Ba4Bi2P in C2/m by r2SCAN+rVV10 => K_0 27 GPa
Ca6PdIn5 in Immm by r2SCAN => K_0 41 GPa
InAl4Te7 in Pmn21 by r2SCAN+rVV10 => K_0 20 GPa
CaCo(SeO4)2 in R-3 by r2SCAN+U => K_0 67 GPa
Y8PSe3S4 in R-3m by r2SCAN => K_0 90 GPa
Ba3Bi2FeO9 in P-3m1 by r2SCAN+U => K_0 133 GPa
LaYRu2Zn in Imm2 by r2SCAN => K_0 100 GPa
SrGaSn in P6_3/mmc by r2SCAN => K_0 43 GPa
RbLiS in P4/nmm by r2SCAN => K_0 27 GPa
weberite-type La3NbO7 in Pnma by r2SCAN => K_0 111 GPa
La4BiAs2Te in P2/m by r2SCAN+rVV10 => K_0 64 GPa
Ca2MgPt3Zn4 in P-4m2 by r2SCAN => K_0 88 GPa
Zr2NbAu in P4/mmm by r2SCAN => K_0 133 GPa
C9H18ClN in P2_1 by r2SCAN+rVV10 => K_0 13 GPa
MnFe3Co4 in Im-3m by r2SCAN => K_0 203 GPa
Sr8RhAgAu2 in P2/m by r2SCAN => K_0 22 GPa
Sc2Ta2C3 in C2/m by r2SCAN => K_0 176 GPa
Sc4ZnS2 in Cmcm by r2SCAN => K_0 88 GPa
Ti3SiCN in P-3m1 by r2SCAN => K_0 206 GPa
Cd5TeS4 in P3m1 by r2SCAN+rVV10 => K_0 57 GPa
ordered Hf0.5Zr0.5P in P-6m2 by r2SCAN => K_0 147 GPa
Ca4SbNSe in Cmcm by r2SCAN+rVV10 => K_0 55 GPa
SrCu2O3 in Cmmm by r2SCAN => K_0 108 GPa
ZnO (zinc(II) oxide) in P3m1 by r2SCAN => K_0 150 GPa; vs measured: ZnO (zincite, P63mc): bulk modulus = 139.4 GPa (polycrystal, 298 K, adiabatic, 99% dense, ultrasonic interferometry)